formula & symmetry & system & theory & remark & result \\
\hline
HfO2 & Pca21 & In on Hf's site, charge -2, spin 1/2, about C1 symmetry, nucleus: O with 3 Hf at 2.09 to 2.20 Å and 1 In at 2.41 Å, 2.41 Å from the atom with the most spin & PBEsol on HSE06 geometries & this charge is never the stable one; the electron may be partly the host's own & isotropic hyperfine interaction with the oxygen-17 nucleus -35.9 MHz; ¹⁷O dipolar hyperfine coupling T (A∥ = a$_{iso}$ + 2T) -2.72 MHz; e²qQ/h for ¹⁷O -1.01 MHz; Voronoi atomic spin population ρ 0.034 electrons \\
monoclinic zirconia & P2$_1$/c & S$_\text{O}$, charge +3, spin 1/2, on the O site with 3 Zr at a mean 2.09 Å, about C1 symmetry, nucleus: O with 3 Zr at 2.06 to 2.17 Å, 2.54 Å from the atom with the most spin & HSE06 & this charge is never the stable one & isotropic hyperfine interaction with the oxygen-17 nucleus -17.7 MHz; ¹⁷O dipolar hyperfine coupling T (A∥ = a$_{iso}$ + 2T) -14.7 MHz; e²qQ/h for ¹⁷O -1.07 MHz; η$_{EFG}$ 0.88; Voronoi atomic spin population ρ 0.088 electrons; integrated s spin density inside the atomic PAW sphere 0.003 electrons \\
theta-Al2O3 & C2/m & N on O's site next to interstitial H, charge +1, spin 1/2, on the O site with 3 Al at a mean 1.79 Å, about C1 symmetry, nucleus: O with 3 Al at 1.75 to 1.87 Å, 2.9 Å from the atom with the most spin & r2SCAN on HSE06 geometries & this charge is never the stable one; in a test radical the isotropic part was over 25% off the all-electron value & isotropic hyperfine interaction with the oxygen-17 nucleus -4.60 MHz; ¹⁷O dipolar hyperfine coupling T (A∥ = a$_{iso}$ + 2T) -4.31 MHz \\
β-gallium oxide & - & (Be$_\text{Ga}$ + Al$_\text{Ga}$) complex, charge 0, spin 1/2, on the Ga site with 4 O at a mean 1.84 Å and the Ga site with 6 O at a mean 2.00 Å, about C1 symmetry, nucleus: O with 1 Be at 1.60 Å and 2 Ga at 1.83 to 1.94 Å, 2.7 Å from the atom with the most spin, the higher in isotropic coupling's size of 2 such & PBEsol on HSE06 geometries & - & isotropic hyperfine interaction with the oxygen-17 nucleus -3.93 MHz; ¹⁷O dipolar hyperfine coupling T (A∥ = a$_{iso}$ + 2T) -11.7 MHz; e²qQ/h for ¹⁷O 4.49 MHz; Voronoi atomic spin population ρ 0.074 electrons \\
rutile germanium dioxide & P4$_2$/mnm & (V$_\text{O}$ + V$_\text{O}$) complex, charge +1, spin 1/2, about C2h symmetry, nucleus: O with 3 Ge at 1.87 to 1.88 Å, 4.36 Å from the atom with the most spin, mean of 4 alike & r2SCAN on HSE06 geometries & in a test radical the isotropic part was over 25% off the all-electron value & isotropic hyperfine interaction with the oxygen-17 nucleus -5.59 MHz; ¹⁷O dipolar hyperfine coupling T (A∥ = a$_{iso}$ + 2T) -0.79 MHz \\
HZO & Pc & (Y$_\text{Zr}$ + Sc$_\text{Hf}$) complex, polar orthorhombic phase, Hf and Zr in alternate (001) planes, charge -1, spin 1/2, about C1 symmetry, nucleus: O with 2 Hf at 2.04 to 2.24 Å and 1 Zr at 2.18 Å, 2.45 Å from the atom with the most spin & HSE06 & this charge is never the stable one & isotropic hyperfine interaction with the oxygen-17 nucleus -27.5 MHz; ¹⁷O dipolar hyperfine coupling T (A∥ = a$_{iso}$ + 2T) -26.1 MHz; e²qQ/h for ¹⁷O -2.55 MHz; η$_{EFG}$ 0.82; Voronoi atomic spin population ρ 0.154 electrons; integrated s spin density inside the atomic PAW sphere 0.005 electrons \\
wurtzite zinc oxide & P6$_3$mc & (Ga$_\text{Zn}$ + Cu$_\text{Zn}$) complex, charge +1, spin 1/2, about C1 symmetry, nucleus: O with 1 Cu at 1.91 Å and 3 Zn at 1.98 to 1.99 Å, 1.91 Å from the atom with the most spin & PBEsol on HSE06 geometries & - & isotropic hyperfine interaction with the oxygen-17 nucleus -33.1 MHz; ¹⁷O dipolar hyperfine coupling T (A∥ = a$_{iso}$ + 2T) -21.8 MHz; e²qQ/h for ¹⁷O -2.45 MHz; Voronoi atomic spin population ρ 0.134 electrons \\
rock-salt magnesium oxide & - & (N$_\text{O}$ + N$_\text{O}$) complex, charge +3, spin 1/2, about C2v symmetry, nucleus: O with 6 Mg at 2.08 to 2.20 Å, 3.03 Å from the atom with the most spin, mean of 4 alike & PBEsol on HSE06 geometries & - & isotropic hyperfine interaction with the oxygen-17 nucleus -4.29 MHz; ¹⁷O dipolar hyperfine coupling T (A∥ = a$_{iso}$ + 2T) -1.87 MHz; e²qQ/h for ¹⁷O 0.63 MHz; Voronoi atomic spin population ρ 0.010 electrons \\
InGaZnO4 & P2/m & Au on Ga's site, Ga and Zn ordered in rows, charge -1, spin 1/2, about Cs symmetry, nucleus: O with 1 Ga at 1.82 Å, 2 Zn at 1.92 to 2.12 Å and 1 Au at 2.26 Å, 2.26 Å from the atom with the most spin, mean of 2 alike & DD-PBE0 on HSE06 geometries & - & isotropic hyperfine interaction with the oxygen-17 nucleus -50.4 MHz; ¹⁷O dipolar hyperfine coupling T (A∥ = a$_{iso}$ + 2T) -16.2 MHz; e²qQ/h for ¹⁷O 3.29 MHz; Voronoi atomic spin population ρ 0.094 electrons \\
alpha-quartz silica & - & Cd$_\text{Si}$, charge +2, spin 2, about C2 symmetry, nucleus: O with 2 Si at 1.59 to 1.63 Å, 2.47 Å from the atom with the most spin, mean of 2 alike & PBEsol on HSE06 geometries & a lower, rearranged state exists; the ground state is unsure & isotropic hyperfine interaction with the oxygen-17 nucleus -0.61 MHz; ¹⁷O dipolar hyperfine coupling T (A∥ = a$_{iso}$ + 2T) -5.42 MHz; e²qQ/h for ¹⁷O -4.46 MHz; Voronoi atomic spin population ρ 0.133 electrons \\
anatase (titanium dioxide) & - & Bi$_\text{Ti}$, charge 0, spin 1/2, about D2d symmetry, nucleus: O with 2 Ti at 1.89 to 1.96 Å and 1 Bi at 2.11 Å, 2.11 Å from the atom with the most spin, mean of 4 alike & r2SCAN on HSE06 geometries & this charge is never the stable one; in a test radical the isotropic part was over 25% off the all-electron value & isotropic hyperfine interaction with the oxygen-17 nucleus -57.3 MHz; ¹⁷O dipolar hyperfine coupling T (A∥ = a$_{iso}$ + 2T) -12.5 MHz \\
zircon-type hafnium silicate & - & La$_\text{Hf}$, charge 0, spin 1/2, about C1 symmetry, nucleus: O with 1 Si at 1.66 Å and 2 Hf at 2.18 to 2.29 Å, 2.25 Å from the atom with the most spin & DD-PBE0 on HSE06 geometries & the defect's images may have set the spin's place & isotropic hyperfine interaction with the oxygen-17 nucleus -54.6 MHz; ¹⁷O dipolar hyperfine coupling T (A∥ = a$_{iso}$ + 2T) -55.7 MHz; e²qQ/h for ¹⁷O 4.07 MHz; Voronoi atomic spin population ρ 0.331 electrons \\
tetragonal strontium titanate & I4/mcm & vanadium substitutional on Ti, charge -1, spin 1, about C1 symmetry, nucleus: O with 1 Ti at 1.85 Å, 1 V at 2.02 Å and 3 Sr at 2.64 to 2.76 Å, 2.02 Å from the atom with the most spin & PBEsol on HSE06 geometries & some of the distortion may be the host's own & isotropic hyperfine interaction with the oxygen-17 nucleus 3.81 MHz; ¹⁷O dipolar hyperfine coupling T (A∥ = a$_{iso}$ + 2T) 0.54 MHz; e²qQ/h for ¹⁷O -1.04 MHz; Voronoi atomic spin population ρ 0.023 electrons \\